gaseous GeF2Br, name: bromodifluorogermyl radical by r2SCAN-D4//ωB97X-D3(BJ) (remark: not checked against measurements) -> first vertical ionization energy 10.35 eV, IP_ad 9.28 eV, electron affinity at the fixed neutral geometry 2.83 eV, electron affinity (adiabatic) 3.67 eV, anion VDE 4.18 eV
gaseous AlF3(SMe2), name: (dimethyl sulfide)trifluoroaluminium by ωB97M-V//ωB97X-D3(BJ) (remark: not checked against measurements) -> first vertical ionization energy 11.04 eV, AIE (cation is a loosely bound fragment complex) 9.55 eV, adiabatic EA (anion relaxes to weakly associated fragments) 0.86 eV
gaseous InCl(OH), name: chloro(hydroxo)indium by r2SCAN-D4//ωB97X-D3(BJ) (remark: not checked against measurements) -> first vertical ionization energy 8.92 eV, IP_ad 8.04 eV, electron affinity at the fixed neutral geometry 2.18 eV, electron affinity (adiabatic) 2.81 eV, anion VDE 3.21 eV
gaseous MoO2(NEt2), name: (diethylamido)dioxomolybdenum by ωB97M-V//ωB97X-D3(BJ) (remark: not checked against measurements) -> first vertical ionization energy 8.24 eV, IP_ad 7.93 eV, electron affinity at the fixed neutral geometry 1.45 eV, electron affinity (adiabatic) 1.63 eV, anion VDE 1.70 eV
gaseous NbOBr3, name: tribromooxoniobium by ωB97M-V//ωB97X-D3(BJ) (remark: not checked against measurements) -> first vertical ionization energy 11.00 eV, IP_ad 10.68 eV, electron affinity at the fixed neutral geometry 2.01 eV, electron affinity (adiabatic) 2.55 eV, anion VDE 2.93 eV
gaseous AlCl2(SH), name: dichloro(sulfanyl)aluminium by B2GP-PLYP-D3(BJ)//ωB97X-D3(BJ) (remark: not checked against measurements) -> first vertical ionization energy 10.56 eV, IP_ad 10.02 eV, electron affinity (adiabatic) 1.10 eV, anion VDE 2.28 eV
gaseous Si(iPr)F2, name: difluoro(isopropyl)silicon by CCSD(T)//ωB97X-D3(BJ) (remark: not checked against measurements) -> first vertical ionization energy 8.56 eV, IP_ad 7.40 eV, electron affinity at the fixed neutral geometry 1.05 eV, anion VDE 2.27 eV
gaseous SiH3(tBu), name: (tert-butyl)silane by r2SCAN-D4//ωB97X-D3(BJ) (remark: not checked against measurements) -> first vertical ionization energy 9.62 eV, IP_ad 8.70 eV
gaseous GaCl(PH3), name: chloro(phosphine)gallium by B2GP-PLYP-D3(BJ)//ωB97X-D3(BJ) (remark: not checked against measurements) -> first vertical ionization energy 9.06 eV, IP_ad 8.22 eV, electron affinity at the fixed neutral geometry 0.02 eV, electron affinity (adiabatic) 0.15 eV, anion VDE 0.29 eV
gaseous RuH2, name: ruthenium dihydride by r2SCAN-D4//ωB97X-D3(BJ) (remark: not checked against measurements) -> first vertical ionization energy 8.37 eV, first adiabatic ionization energy (cation relaxes to a rearranged structure) 7.69 eV, electron affinity at the fixed neutral geometry 0.60 eV, electron affinity (adiabatic) 0.85 eV, anion VDE 1.95 eV
gaseous SiF3(StBu), name: (tert-butanethiolato)trifluorosilane by r2SCAN-D4//ωB97X-D3(BJ) (remark: not checked against measurements) -> first vertical ionization energy 9.59 eV, IP_ad 9.18 eV, adiabatic EA (anion relaxes to weakly associated fragments) 1.15 eV, negative-ion vertical detachment energy (ion made up of loosely held fragments) 3.35 eV
gaseous W(CO)5(PH3), name: pentacarbonyl(phosphine)tungsten by ωB97M-V//ωB97X-D3(BJ) (remark: not checked against measurements; far from the other functionals) -> first vertical ionization energy 7.73 eV, IP_ad 7.53 eV